- KGaPH [P3m1]: r²SCAN+rVV10 bulk elastic modulus 42 GPa
- CuCrO4 [Cmcm]: r²SCAN+U bulk elastic modulus 82 GPa
- Ta4MoC4 [I4/m]: DFT-r2SCAN bulk elastic modulus 292 GPa
- SiTe [Cmc21]: r²SCAN+rVV10 bulk elastic modulus 28 GPa
- NaCeMo2O8 [I-4]: r²SCAN+U bulk elastic modulus 73 GPa
- hexagonal Mo2Cs3Br9 [P63/mmc, #194]: r²SCAN+U+rVV10 bulk elastic modulus 15 GPa
- orthorhombic ZnRbCl3 [Cmc21, #36]: r²SCAN+rVV10 bulk elastic modulus 15 GPa
- rhombohedral InNi2La4B6 [R-3m, #166]: DFT-r2SCAN bulk elastic modulus 88 GPa